First-principles data

amorphous SiO2 between Mo(110) electrodes with 1.8 more O per nm², O atom (bonded to 2 Si at 1.62 to 1.63 Å with an angle of 126°; 4.2 Å into the amorphous SiO2 from the electrode's outer plane) in a stack by r²SCAN ΔSCF (remark: atoms' shifts narrowly missed their lab check; one small model of the interface; the stack has a lower, rebuilt form; the shift's zero is unsure by a few tenths of an eV) => O 1s BE shift (reference: mean peak position in amorphous SiO2, 3–5.5 Å from the metal) 0.07 eV
(0001) face of beta-Si3N4 bearing 6.0 NH2 and 6.0 NH species per square nanometre, Ru atom (in C8H8O2Ru; bonded to 6 C, and to N of the surface) of the adsorbed product of the step Ru(chd)(CO)3 → Ru(chd)(CO)2* + CO (chd = 1,3-cyclohexadiene), adsorbed at an areal density of 0.67/nm² by r²SCAN ΔSCF on r²SCAN+rVV10 geometries (remark: its lab check passed, but had no case like this; its calibration, in a metal, may not carry over; the product may have lower forms; less sure for a transition metal in a compound) => Ru 3d5/2 binding energy (referenced to the vacuum level of the adsorbate-free surface, calibrated to one measured line) 285.00 eV
baddeleyite (ZrO2), defect pair of a substitutional carbon impurity at the oxygen site and a substitutional titanium impurity at the zirconium site, charge +2, at a 3-fold site of O, C1 symmetry, atom: the defect's C, with 2 O, 1 Ti and 2 Zr as neighbours by r2SCAN => on-site force constant along the stiffest axis (all other atoms fixed) 28.3 eV/Å², self-force constant along the middle principal axis with the rest of the lattice frozen 20.5 eV/Å², on-site force constant along the softest direction (all other atoms fixed) 11.8 eV/Å²
Rh(CO) adsorbed on RhAl(110) exposing both Al and Rh atoms by RPBE//rev-vdW-DF2 (remark: the same calculation in rev-vdW-DF2 missed its lab check) => formation energy relative to Rh(s), CH4(g), H2O(g) and H2(g) 1.80 eV
the gas-phase dissociation BFCl2 → BFCl + Cl by r²SCAN-D4//ωB97X-D3(BJ) (remark: not checked against measurements) => D_0 5.04 eV
the gas-phase reaction W(tBu)F5 → WF5 + tBu by PBE0-D3(BJ) => ΔH_diss(298 K) of the bond 160.4 kJ/mol, reaction entropy at 298 K and 1 bar 220 J/(mol K)
a free-standing (10-10) film of 6 cation layers cut from wurtzite (P63mc) AlN, 2×1 cell, with 3 H2O taken up on each face per 31 Å² cell by r²SCAN+rVV10 (remark: not checked against measurements) => ΔE vs. bulk WZ (P63mc) + free H2O at 0 K -273.5 meV per cation
Cu in No. 225, Zn on Cu's site at the 1/2⟨110⟩ edge dislocation, Burgers vector b = 1/2⟨110⟩, ξ = ⟨112⟩, glide on (111), linear defect density of 1 per 8.7 Å by PBEsol => distance between Zn and its closest neighboring atom at the core 2.46 Å, Löwdin charge on Zn at the dislocation core 0.78 e, lowest-energy site to core center distance 3.0 Å, excess Voronoi volume of its most stable site in the clean dislocation core 5.2 %
reaction Al(CH3CH(CH2)CH3)2(CH3)* → Al(CH3CH(CH2)CH3)2* + CH3* on Al-terminated Al3Ta(110) by rev-vdW-DF2 => stretched Al-C bond length in the TS geometry (bond breaking) 3.63 Å, modulus of the imaginary harmonic frequency of the transition structure on a rigid slab 96 1/cm, q_ads(TS), net Bader charge -1.17 e, ΔE_ZPE‡ for the forward reaction -0.04 eV
the reaction MoN(PF3)* → Mo(PF3)* + N* on Mo/N-terminated β-Mo2N(001) by RPBE//rev-vdW-DF2 => Ea from the adsorbed reactant 1.03 eV
gas-phase TaH5 fragmenting into TaH4 and atomic hydrogen by ωB97M-V//ωB97X-D3(BJ) (remark: not checked against measurements) => D_0 2.63 eV
single gas-phase pair of neutral Cu and Hg atoms, head-on approach along the lowest potential curve found, at the stated c.m. energy by scalar-relativistic Hartree-Fock (remark: not checked against measurements) => r_min at 1000 eV 0.666 Å, r_min at 3000 eV 0.4905 Å